DFT results

| formula | symmetry | system | theory | result |
|---|---|---|---|---|
| Fe₂YB₂ | I4/mmm | (001) surface plane | learned potential, on a structure that it relaxed and DFT didn't | MLIP adsorption energy of C (MLIP-relaxed structure, no DFT relaxation) 2.12 eV; MLIP adsorption energy of O (MLIP-relaxed structure, no DFT relaxation) -2.51 eV; adsorption energy of C relative to that of O from a machine-learned potential, on a structure relaxed with that potential rather than DFT 4.63 eV |
| β-PbLi | - | - | r2SCAN | theoretical Eg 0.0 eV |
| Pt/Ru(0001) with an interlayer of Ir (25 °C, 10 Pa) | - | - | VASP (RPBE) | lowest energy of exchange with the subsurface layer 0.62 eV; energy barrier for O + H 1.03 eV; activation energy for OH + H 0.54 eV; log10 of the cleaning time in s 4.68 |
| Ac₄KAsTe₄ | R3̄m | - | r2SCAN | net spin moment 0.0 μB per atom |
| TiHf₂Si₅As | Pmmn | - | r2SCAN | net spin moment 0.0 μB per atom |
| Pd₄SrLi | Cmmm | (110) surface plane | LDA | surface formation energy 1.4 J m⁻² |
| CsLiWO4 | C2221 | - | r2SCAN | average volume per atom 21 Å3/atom |
| AlAcGe | I4₁md | - | r2SCAN | average volume per atom 26 Å3/atom |
| Cu₂IrRh | R3̄m | - | r2SCAN | crystal density 13.52 g/cm³; energy relative to competing phases 45 meV/atom; atomization energy per atom 5.06 eV atom⁻¹; DOS(EF) 0.74 per eV per atom |
| ZrCd3 | Pm-3m | (111) surface | PBE | surface formation energy 1.0 J m⁻² |
| TaSr₅KO₈ | Immm | - | r2SCAN | average volume per atom 17 Å3/atom |
| BiB₃O₆ | P1̄ | - | r2SCAN | formation enthalpy -2.3 eV atom⁻¹ |
| BiICl2 | C2/m | - | optB86b-vdW | formation enthalpy -0.9 eV atom⁻¹ |
| Al₄CO₄ | Cmc2₁ | - | r2SCAN | crystal density 2.74 g/cm³; energy relative to competing phases 37 meV/atom; atomization energy per atom 6.18 eV atom⁻¹ |
| ScCuS₂ | P3m1 | - | r²SCAN+rVV10 | formation enthalpy -1.5 eV atom⁻¹ |
| PbCN₂ | Pnma | - | r2SCAN | theoretical Eg 2.0 eV |